Calculated properties

r2SCAN gives Cs2In2O3 in P21/c a magnetic moment per atom of 0.0 Bohr magnetons per atom.
r2SCAN gives TlSc4Te7 in #164 a magnetic moment per atom of 0.0 Bohr magnetons per atom.
r2SCANh predicts that AlRe3O12 in #206 has a magnetic moment per atom of 0.0 Bohr magnetons per atom.
r2SCAN+rVV10 predicts that GaSbTe in #166 has a magnetic moment per atom of 0.0 Bohr magnetons per atom.
r2SCAN gives CdZnSb4 in #19 a magnetic moment per atom of 0.0 Bohr magnetons per atom.
r2SCAN predicts that Ti5Cu4B8 in Immm has a magnetic moment per atom of 0.0 Bohr magnetons per atom.
r2SCAN predicts that cubic spinel CuIn5S8 has a magnetic moment per atom of 0.0 Bohr magnetons per atom.
r2SCAN predicts that RuOs2B6 in #59 has a magnetic moment per atom of 0.0 Bohr magnetons per atom.
r2SCAN+rVV10 predicts that GaAlSe3 in #160 has a magnetic moment per atom of 0.0 Bohr magnetons per atom.
HSE06 predicts that GaGe8As in #44 has a magnetic moment per atom of 0.0 Bohr magnetons per atom.
PBEsol predicts that Sc3O4 in #63 has a magnetic moment per atom of 0.0 Bohr magnetons per atom.
r2SCAN gives LaBiTeO6 in #19 a magnetic moment per atom of 0.0 Bohr magnetons per atom.
r2SCAN predicts that CuInS2 in #26 has a magnetic moment per atom of 0.0 Bohr magnetons per atom.
r2SCANh gives Cu3Ta7O19 in #176 a magnetic moment per atom of 0.0 Bohr magnetons per atom.
r2SCAN gives HfFe3 in #194 a magnetic moment per atom of 1.5 Bohr magnetons per atom.
r2SCAN predicts that Ca2C12As in P-3m1 has a magnetic moment per atom of 0.0 Bohr magnetons per atom.
HSE06+D3 predicts that LiAlP2S6 in #146 has a magnetic moment per atom of 0.0 Bohr magnetons per atom.
r2SCAN+U gives HoNbO3 in #29 (remark: 4f moments left out) a magnetic moment per atom of 0.0 Bohr magnetons per atom.
r2SCANh predicts that RbBaInMoO6 in #216 has a magnetic moment per atom of 0.0 Bohr magnetons per atom.
r2SCAN predicts that Ti6Fe7 in #148 (remark: the magnetic order is undecided) has a magnetic moment per atom of 0.2 Bohr magnetons per atom.
r2SCAN+rVV10 gives Ca3Al4 in #71 a magnetic moment per atom of 0.0 Bohr magnetons per atom.
r2SCAN gives BaMgO2 in P3121 a magnetic moment per atom of 0.0 Bohr magnetons per atom.
r2SCAN predicts that La3Ti2Ge4N11 in #100 has a magnetic moment per atom of 0.0 Bohr magnetons per atom.
r2SCAN predicts that TaCo3 in #194 has a magnetic moment per atom of 0.0 Bohr magnetons per atom.